According to r2SCAN + one-dimensional multiphonon theory with HSE06 coupling, a Cu-on-La substitution in A-type La$_{2}$O$_{3}$ (net spin 1 μB at charge -1 and 0 μB at charge -2) (remark: it has rearranged away from the named sites; one vibration describes it poorly; such values missed their lab check badly, and real capture can be far faster) has a direct multiphonon electron capture cross-section at 300 K, charge state -1 of 2.2e-18 cm².

According to HISS + one-dimensional multiphonon theory with HSE06 coupling, Hg on Mg's site in MgO in Fm-3m (net spin 1 μB at charge -1 and 0 μB at charge -2) (remark: such values missed their lab check badly, and real capture can be far faster) has a direct multiphonon electron capture cross-section at 300 K, charge state -1 of 1.8e-15 cm².

At the r2SCAN + one-dimensional multiphonon theory with HSE06 coupling level, a Hg-on-Sn substitution in cassiterite (O$_{2}$Sn) (net spin 1 μB at charge +1 and 2 μB at charge 0) (remark: one charge would lose its carrier to a band; the carrier changes its orbital on the way; from an extrapolated curve; other routes probably dominate; such values missed their lab check badly, and real capture can be far faster) shows a direct nonradiative multiphonon hole capture cross section at T = 300 K, initial charge state 0 of 2.5e-21 cm².

According to r2SCAN + one-dimensional multiphonon theory with HSE06 coupling, B on Si's site next to interstitial Cu in α-quartz SiO2 in P3221 (net spin 1 μB at charge +1 and 0 μB at charge 0) (remark: depends on where the coupling is taken; such values missed their lab check badly, and real capture can be far faster) has a direct nonradiative multiphonon hole capture cross section at T = 300 K, initial charge state 0 of 8.5e-17 cm².

At the HISS + one-dimensional multiphonon theory with HSE06 coupling level, P on Si's site next to interstitial O in β-Si3N4 in P63/m (net spin 1 μB at charge 0 and 0 μB at charge -1) (remark: it has rearranged away from the named sites; from an extrapolated curve; other routes probably dominate; such values missed their lab check badly, and real capture can be far faster) shows a direct nonradiative multiphonon hole capture cross section at T = 300 K, initial charge state -1 of 5.7e-16 cm².

At the HISS + one-dimensional multiphonon theory with HSE06 coupling level, Sb on Hf's site in HfZrO4 in Pc (net spin 1 μB at charge -4 and 0 μB at charge -5) (remark: one charge is never the lowest (negative U); the same atoms are lower as another defect; an unsure charge correction; the carrier changes its orbital on the way; the repulsion is overstated; such values missed their lab check badly, and real capture can be far faster) shows a direct multiphonon electron capture cross-section at 300 K, charge state -4 of 5.8e-21 cm².

According to HSE06 + one-dimensional multiphonon theory, a Se-on-O substitution in monoclinic Ga$_{2}$O$_{3}$ (on the O site with 4 Ga neighbours at a mean 2.01 Å, net spin 0 μB at charge +6 and 1 μB at charge +5) (remark: it has rearranged away from the named sites; one charge is never the lowest (negative U); an unsure charge correction; from an extrapolated curve; other routes probably dominate; such values missed their lab check badly, and real capture can be far faster) has a direct multiphonon electron capture cross-section at 300 K, charge state +6 of 6.2e-16 cm², a direct multiphonon electron capture cross-section at 150 K, charge state +6 of 7.8e-16 cm², a direct multiphonon electron capture cross-section at 450 K, charge state +6 of 6.9e-16 cm², an electron capture coefficient C$_{n}$ at 300 K by direct multiphonon capture, initial charge state +6 of 1.4e-08 cm³/s and an E$_{a}$ of the electron capture cross section around 300 K, defect initially in charge state +6 of 0.00 eV.

At the HISS + one-dimensional multiphonon theory with HSE06 coupling level, a defect pair of an O vacancy and an Ag-on-Zn substitution in wurtzite OZn in No. 186 (net spin 1 μB at charge 0 and 0 μB at charge -1) (remark: one charge is never the lowest (negative U); near or past the s-wave limit, so it only shows fast capture; such values missed their lab check badly, and real capture can be far faster) shows a direct multiphonon electron capture cross-section at 300 K, charge state 0 of 1.6e-13 cm².

At the DD-r2SCAN + one-dimensional multiphonon theory with HSE06 coupling level, a defect pair of a Cd-on-Ga substitution and a Ca-on-Ga substitution in wurtzite GaN (net spin 1 μB at charge -1 and 0 μB at charge -2, in a metastable form at charge -2) (remark: the pair isn't bound at some charges; from an extrapolated curve; other routes probably dominate; such values missed their lab check badly, and real capture can be far faster) shows a direct nonradiative multiphonon hole capture cross section at T = 300 K, initial charge state -2 of 1.2e-18 cm².

According to HSE06 + one-dimensional multiphonon theory, Te on Si's site next to Te on Si's site in diamond cubic Si in Fd-3m (net spin 1 μB at charge +1 and 0 μB at charge 0) (remark: depends on the cell's size; other routes probably dominate; such values missed their lab check badly, and real capture can be far faster) has a direct multiphonon electron capture cross-section at 300 K, charge state +1 of 2.4e-14 cm², a direct multiphonon electron capture cross-section at 150 K, charge state +1 of 1.2e-14 cm², a direct multiphonon electron capture cross-section at 450 K, charge state +1 of 3.6e-14 cm², an electron capture coefficient C$_{n}$ at 300 K by direct multiphonon capture, initial charge state +1 of 5.1e-07 cm³/s and an E$_{a}$ of the electron capture cross section around 300 K, defect initially in charge state +1 of 0.03 eV.

At the HSE06 + one-dimensional multiphonon theory level, a defect pair of In on a lattice site and Ga on a lattice site in diamond-cubic Ge (net spin 1 μB at charge -1 and 0 μB at charge -2) (remark: the pair isn't bound at some charges; such values missed their lab check badly, and real capture can be far faster) shows a direct multiphonon electron capture cross-section at 300 K, charge state -1 of 1.2e-17 cm², a direct multiphonon electron capture cross-section at 150 K, charge state -1 of 2.1e-18 cm², a direct multiphonon electron capture cross-section at 450 K, charge state -1 of 2.2e-17 cm², an electron capture coefficient C$_{n}$ at 300 K by direct multiphonon capture, initial charge state -1 of 3e-10 cm³/s and an E$_{a}$ of the electron capture cross section around 300 K, defect initially in charge state -1 of 0.05 eV.

At the HSE06 + one-dimensional multiphonon theory level, Sn on In's site next to a vacancy of O in bixbyite In2O3 in Ia-3 (on the In site with 6 O neighbours at a mean 2.19 Å, net spin 1 μB at charge +2 and 0 μB at charge +1) (remark: one charge is never the lowest (negative U); the pair isn't bound at some charges; from an extrapolated curve; near or past the s-wave limit, so it only shows fast capture; such values missed their lab check badly, and real capture can be far faster) shows a direct multiphonon electron capture cross-section at 300 K, charge state +2 of 1e-11 cm², a direct multiphonon electron capture cross-section at 150 K, charge state +2 of 2.4e-11 cm², a direct multiphonon electron capture cross-section at 450 K, charge state +2 of 5.7e-12 cm², an electron capture coefficient C$_{n}$ at 300 K by direct multiphonon capture, initial charge state +2 of 0.00025 cm³/s and an E$_{a}$ of the electron capture cross section around 300 K, defect initially in charge state +2 of -0.04 eV.